First-principles data

Crystal  Symmetry  Method  Remark  Heat of formation [eV per atom]
Pt3Cu5  R-3m  GGA-PBEsol  -  -0.12
Cs3RbAuBr3  Amm2  GGA-PBEsol  -  -1.44
CrPb2  I4/mmm  LDA  not the ground state  0.50
CaMg6La  P-6m2  HSE  doubtful: it includes the strain energy of another functional's geometry  -0.08